When Hf8Si(CN2)3N10 (P-3m1) (start: r²SCAN) is calculated with GW (G0W0 from r2SCAN), the theoretical band gap Eg is 2.61 eV.